First-principles data

We ran HISS on C on Si's site next to Ge on Si's site in β-Si3N4 [P63/m] (net spin 0 μB at charge 0 and 1 μB at charge -1, in a metastable form at charge 0) and found that its total mass-weighted distortion ΔQ (0/-1) is 3.50 amu^½ Å and its maximum atomic displacement between charge states 0 and -1 is 0.51 Å.

We ran HISS on fluorine substituting for oxygen in wurtzite BeO [P63mc] (net spin 0 μB at charge -1 and 1 μB at charge -2) (remark: one charge is never the lowest (negative U)) and found that its total mass-weighted distortion ΔQ (-1/-2) is 1.98 amu^½ Å and its maximum atomic displacement between charge states -1 and -2 is 0.39 Å.

We ran HSE on interstitial O near the interface of amorphous HfO2 on amorphous Al2O3 (1.5 Å into the amorphous Al2O3 from interface 1, bonded to 2 O at charge +2, bonded to 2 Al + 1 Hf at charge -2) (remark: one site in one model; a metastable level; not converged with the cell's size; this method missed its lab check; includes rebonding) and found that its mass-weighted distortion ΔQ (0/-1) is 15.6 amu^½ Å.

When nickel substituting for magnesium in magnesium oxide MgO (net spin 1 μB at charge +1 and 2 μB at charge 0) is calculated with r²SCAN, the total mass-weighted distortion ΔQ (+1/0) is 1.41 amu^½ Å and the maximum atomic displacement between charge states +1 and 0 is 0.15 Å.

We ran r²SCAN on a defect pair of beryllium substituting for silicon and magnesium substituting for silicon in 4H-CSi [P63mc] (on the hexagonal site of Si and the hexagonal site of Si, net spin 2 μB at charge 0 and 1 μB at charge -1, in a metastable form at charge -1) (remark: the spin is unsure) and found that its total mass-weighted distortion ΔQ (0/-1) is 0.58 amu^½ Å and its maximum atomic displacement between charge states 0 and -1 is 0.05 Å.

We ran HSE on interstitial Si near the interface of HfO2/SiO2 on Si(001) (0.4 Å into the amorphous SiO2 from interface 2, the first interface of SiO2 with HfO2, bonded to 3 O + 1 Si at charge +2, bonded to 3 O + 1 Si at charge 0) (remark: one site in one model; one charge is only metastable; includes a wider rearrangement of the stack; not converged with the cell's size; this method missed its lab check; includes rebonding) and found that its mass-weighted distortion ΔQ (+2/0) is 21.9 amu^½ Å.

We ran HISS on substitutional sodium in cubic diamond (C) (net spin 1 μB at charge -2 and 0 μB at charge -3) (remark: an unsure charge correction) and found that its total mass-weighted distortion ΔQ (-2/-3) is 0.86 amu^½ Å and its maximum atomic displacement between charge states -2 and -3 is 0.15 Å.

When a defect pair of substitutional arsenic and chlorine at an interstitial site in Si (net spin 1 μB at charge +1 and 0 μB at charge 0, in a metastable form at charge +1) is calculated with DD-r²SCAN (remark: it has rearranged away from the named sites; one charge is never the lowest (negative U)), the total mass-weighted distortion ΔQ (+1/0) is 3.16 amu^½ Å and the maximum atomic displacement between charge states +1 and 0 is 0.31 Å.

We ran HSE on near-interface N_O in an a-Al2O3/a-InGa3Zn2O8 stack (5.2 Å into the amorphous Al2O3 from interface 1, at a site bonded to 4 Al) (remark: one site in one model; a metastable level; includes a wider rearrangement of the stack; not converged with the cell's size; this method missed its lab check; includes rebonding) and found that its mass-weighted distortion ΔQ (+5/+4) is 16.8 amu^½ Å.

We ran HSE on tungsten substituting for hafnium in polar orthorhombic HfO2 [Pca21] (net spin 2 μB at charge -2 and 1 μB at charge -3) (remark: one charge is never the lowest (negative U)) and found that its total mass-weighted distortion ΔQ (-2/-3) is 7.38 amu^½ Å and its maximum atomic displacement between charge states -2 and -3 is 0.38 Å.

We ran HISS on a zirconium vacancy defect in zircon-type O4SiZr (net spin 0 μB at charge -2 and 1 μB at charge -3) (remark: one charge is never the lowest (negative U)) and found that its total mass-weighted distortion ΔQ (-2/-3) is 6.10 amu^½ Å and its maximum atomic displacement between charge states -2 and -3 is 0.87 Å.

We ran HISS on N on O's site in hexagonal La2O3 [P-3m1] (net spin 1 μB at charge +6 and 0 μB at charge +5, in a metastable form at charge +5) (remark: it has rearranged away from the named sites; one charge is never the lowest (negative U); an unsure charge correction) and found that its total mass-weighted distortion ΔQ (+6/+5) is 3.27 amu^½ Å and its maximum atomic displacement between charge states +6 and +5 is 0.16 Å.

We ran HISS on Zn on Ti's site in tetragonal SrTiO3 [I4/mcm] (net spin 1 μB at charge -1 and 0 μB at charge -2) (remark: one charge is never the lowest (negative U); depends on the cell's size; may include a distortion of the host itself) and found that its total mass-weighted distortion ΔQ (-1/-2) is 3.81 amu^½ Å and its maximum atomic displacement between charge states -1 and -2 is 0.20 Å.

We ran r²SCAN on germanium substituting for hafnium in ordered Hf0.5Zr0.5O2 [Pc] (net spin 0 μB at charge 0 and 1 μB at charge -1) (remark: one charge is never the lowest (negative U)) and found that its total mass-weighted distortion ΔQ (0/-1) is 4.40 amu^½ Å and its maximum atomic displacement between charge states 0 and -1 is 0.62 Å.

We ran HSE on selenium substituting for oxygen in baddeleyite (O2Zr) (on the O site with 3 Zr neighbours at a mean 2.09 Å, net spin 1 μB at charge +3 and 0 μB at charge +2) (remark: it has rearranged away from the named sites; one charge is never the lowest (negative U)) and found that its total mass-weighted distortion ΔQ (+3/+2) is 2.42 amu^½ Å and its maximum atomic displacement between charge states +3 and +2 is 0.24 Å.

We ran HISS on a defect pair of a single vacancy and lithium at an interstitial site in Ge (net spin 1 μB at charge -2 and 0 μB at charge -3) and found that its total mass-weighted distortion ΔQ (-2/-3) is 3.39 amu^½ Å and its maximum atomic displacement between charge states -2 and -3 is 0.32 Å.

We ran DD-r²SCAN on tungsten at an interstitial site in alpha-Al2O3 [R-3c] (net spin 0 μB at charge +6 and 1 μB at charge +5, in a metastable form at charge +5) (remark: the same atoms are lower as another defect; one charge is never the lowest (negative U); an unsure charge correction) and found that its total mass-weighted distortion ΔQ (+6/+5) is 1.12 amu^½ Å and its maximum atomic displacement between charge states +6 and +5 is 0.07 Å.

When a defect pair of zirconium substituting for gallium and an oxygen vacancy defect in β-Ga2O3 [C2/m] (on the Ga site with 6 O neighbours at a mean 2.00 Å and the O site with 3 Ga neighbours at a mean 1.87 Å, net spin 1 μB at charge +2 and 0 μB at charge +1, in a metastable form at charge +2) is calculated with DD-r²SCAN (remark: one charge is never the lowest (negative U); the pair isn't bound at some charges), the total mass-weighted distortion ΔQ (+2/+1) is 3.87 amu^½ Å and the maximum atomic displacement between charge states +2 and +1 is 0.29 Å.

We ran HISS on a defect pair of silicon substituting for gallium and a gallium vacancy defect in gallium nitride GaN (net spin 1 μB at charge +1 and 2 μB at charge 0) (remark: the spin is unsure; may be a broken-symmetry spin state) and found that its total mass-weighted distortion ΔQ (+1/0) is 1.84 amu^½ Å and its maximum atomic displacement between charge states +1 and 0 is 0.13 Å.

We ran HSE on an aluminum–nitrogen divacancy in aluminum nitride AlN (net spin 1 μB at charge +3 and 0 μB at charge +2, in a metastable form at charge +2) (remark: the spin is unsure; may be a broken-symmetry spin state) and found that its total mass-weighted distortion ΔQ (+3/+2) is 1.35 amu^½ Å and its maximum atomic displacement between charge states +3 and +2 is 0.18 Å.

When interstitial O near the interface of amorphous Al2O3 on amorphous In3GaZn2O8 (5.6 Å into the amorphous Al2O3 from interface 1, bonded to 1 Al + 1 O at charge 0, bonded to 3 Al at charge -2) is calculated with HSE (remark: one site in one model; a metastable level; the defect moves or rebonds away from this site; its depth differs with its charge; this method missed its lab check; includes rebonding), the mass-weighted distortion ΔQ (0/-1) is 19.9 amu^½ Å.

When Li on Zn's site next to N on O's site in InGaZnO4 [P2/m] (with its cations ordered, on the O site with 2 Ga + 2 Zn neighbours at a mean 2.03 Å, net spin 1 μB at charge -1 and 0 μB at charge -2) is calculated with HSE (remark: the pair isn't bound at some charges), the total mass-weighted distortion ΔQ (-1/-2) is 5.83 amu^½ Å and the maximum atomic displacement between charge states -1 and -2 is 0.48 Å.

We ran HSE on interstitial O in the HfO2/Si(001) interface region (0.6 Å into the Si from interface 1, the upper (001) face of Si against HfO2, bonded to 2 Si at charge 0, bonded to 1 Hf + 1 Si at charge -2) (remark: one site in one model; one charge is only metastable; not converged with the cell's size; its depth differs with its charge; this method missed its lab check; includes rebonding) and found that its mass-weighted distortion ΔQ (0/-2) is 11.2 amu^½ Å.

When vanadium substituting for aluminum in rhombohedral AlLaO3 (net spin 0 μB at charge +2 and 1 μB at charge +1) is calculated with DD-r²SCAN, the total mass-weighted distortion ΔQ (+2/+1) is 1.60 amu^½ Å and the maximum atomic displacement between charge states +2 and +1 is 0.09 Å.